First-principles data

When calcite lutetium borate(10-14) surface is calculated with r2SCAN, the VBM depth below vacuum is 6.49 eV.

When 1T-PtS2 (P-3m1) is calculated with optB88-vdW, the net magnetic moment μ is 0.00 μB/atom.